Calculated properties

r2SCAN+rVV10 gives atomic O adsorbed on Ge(111), with one Cl on each top Ge atom (coverage 0.80 per nm²) (remark: a bond of the surface opens) a shortest bond from adsorbate O to surface Ge of 1.74 Å.